DFT results

Sr2MnGe2O8 [P4bm] by PBE+U -> total magnetic moment per atom 0.23 μB/atom
zincblende zinc selenide, -1.5% biaxial strain in the (001) plane by GW (G0W0@PBEsol) -> theoretical minimum direct energy gap 2.065 eV; vs measured: unstrained ZnSe (F-43m): band gap 2.6 eV (300 K)
Mo7CrN8 [Pmm2], -1.2% biaxial strain in the (001) plane by DFT (LDA) -> theoretical band gap 0.00 eV
strontium hafnium tin oxide (Sr2HfSnO6) [P4/mbm] by DFT-PBE (remark: without LO-TO splitting) -> highest-frequency Γ mode without LO–TO splitting 787 1/cm
Fe-Pt-Pd compound Fe2PtPd [I4/mmm] by LAK (remark: doubtful: it includes the strain energy of another functional's geometry) -> ΔEf -0.19 eV per atom
Ru-Ir compound RuIr [R-3m], +2.4% shear strain between [0001] and [1-100] by DFT-PBEsol -> density of states within about 0.2 eV of the Fermi energy 0.894 states/eV per atom, average band velocity magnitude at EF 7.016 10⁵ m/s, strain-induced change in total energy 5.629 meV per atom, shearing stress (τ) 5.439 GPa
ordered PtGe0.25Si0.75 [Cmc21], +1% biaxial strain in the (001) plane by DFT-r2SCAN -> lattice constant a 7.351 Å, b 12.14 Å, unit-cell edge length c 5.600 Å, D_calc 12.46 g/cm3, average nearest-neighbor distance 2.428 Å, shortest Pt nearest-neighbour distance 2.409 Å
TaNbO5 [Pm], +1% uniaxial strain along [100] by DFT-PBEsol -> lattice constant a 3.879 Å, b 3.850 Å, unit-cell edge length c 6.752 Å, D_calc 6.072 g/cm3, average nearest-neighbor distance 1.921 Å, shortest Ta nearest-neighbour distance 1.926 Å
ordered Hf0.5Zr0.5O2 [P-4m2], -2% biaxial strain in the (001) plane by HSE06@PBE -> theoretical band gap 6.33 eV
CoPt2NiAl4 [Amm2] by DFT-PBE (remark: doubtful: it includes the strain energy of another functional's geometry) -> ΔEf -0.77 eV per atom
wurtzite AlN [P63mc] by DFT-PBE -> theoretical band gap 4.24 eV; vs measured: band gap 6.28 eV
tantalum tungsten selenide (TaWSe4) [P-6m2], on the lattice of TaWS4 by DFT-PBE -> density of states within about 0.2 eV of the Fermi energy 0.463 states/eV per atom
Ti-Ru-Ni-Al compound TiRuNiAl [P4mm] by LAK -> density of states within about 0.2 eV of the Fermi energy 0.307 states/eV per atom
lithium lanthanum tin phosphide (LiLaSnP2) [Pmmm] by PET-OMat-S (machine-learned potential) -> ΔEf -0.76 eV per atom
CdS [P63/mmc], +1% biaxial strain in the (11-20) plane by DFT-PBE -> lattice constant a 3.897 Å, unit-cell edge length c 6.537 Å, D_calc 5.640 g/cm3, average nearest-neighbor distance 2.759 Å, shortest Cd nearest-neighbour distance 2.759 Å, longest Cd–X distance (X = first-shell neighbor) 2.795 Å; vs measured: unstrained CdS (hexagonal, P63mc): density 4.8 g/cm³
B3 aluminum phosphide, +3% uniaxial strain along [001], other dimensions held by DFT-PBEsol (remark: without LO-TO splitting) -> highest-frequency Γ mode without LO–TO splitting 422 1/cm; vs measured: unstrained AlP (zincblende, F-43m): zone-centre TO phonon 54.5 meV